First-principles data

[dielectric-dependent PBE0] a-Ge2Ta2O9/gallium nitride insulator-semiconductor interface (remark: a learned potential made the glass): calculated insulator gap = 6.46 eV
[r2SCAN] film of Ti5Ge3 on cadmium selenide (10-10): interface energy = 0.254 J/m²